DFT results

We ran DFT (r2SCAN) on a neutral Ni-site vacancy (V_Ni) in Mn3Ni5 intermetallic (Cmmm) (in the nickel-rich limit, 4e position at fractional coordinates 0.25, 0.25, 0) and found that its formation energy E_f is 1.8 eV.
We ran DFT (r2SCAN) on a neutral Al-site vacancy (V_Al) in ordered Ga1.5Al0.5O3 (P-1) (at the Al-rich extreme) (remark: ends as Ga on Al's site beside a vacancy of Ga) and found that its formation energy E_f is 12.7 eV.
We ran DFT (r2SCAN) on a neutral Ni vacancy in NiCu (P63/mmc) (Ni-rich) (remark: ends as Cu on Ni's site beside a vacancy of Cu) and found that its formation energy E_f is 1.2 eV.
When a neutral Mg-site vacancy (V_Mg) in Y3Mg3PdGa2 intermetallic (P-62m) (at the Mg-rich extreme) is calculated with DFT (r2SCAN) (remark: ends as Ga on Mg's site beside a vacancy of Ga), the formation energy E_f is 1.5 eV.
We ran DFT (r2SCAN) on a neutral O-site vacancy (V_O) in Y2Ir2O7 (yttrium iridium oxide) (Fd-3m) (Wyckoff position 48f (0.41, 0.12, 0.12), in the O-rich limit) and found that its formation energy E_f is 4.0 eV.
When a neutral Ta vacancy in FeTaTe3 (P21/m) (Ta-rich) is calculated with r2SCAN+rVV10 (remark: ends as Fe on Ta's site beside a vacancy of Fe), the formation energy E_f is 2.0 eV.
When a neutral In-site vacancy (V_In) in YCu4In intermetallic (F-43m) (at the In-rich extreme) is calculated with DFT (r2SCAN) (remark: ends as Cu on In's site, 4.7 Å from a vacancy of Cu), the formation energy E_f is 2.1 eV.
We ran DFT (r2SCAN) on a neutral La-site vacancy (V_La) in Ca3La3B5O15 (P6_3mc) (at the La-rich extreme) (remark: ends as Ca on La's site beside a vacancy of Ca) and found that its formation energy E_f is 13.8 eV.